At the r²SCAN level, the V_N–C complex in Ta4N5 (I4/m) (minimum-energy V_N site, C neighbors: 5 Ta) (remark: not checked against measurements) shows a binding energy of interstitial carbon to the vacancy excluding ZPE (positive for attraction) of 4.56 eV and a ZPE-corrected binding energy of interstitial carbon to the vacancy (positive for attraction) of 4.57 eV.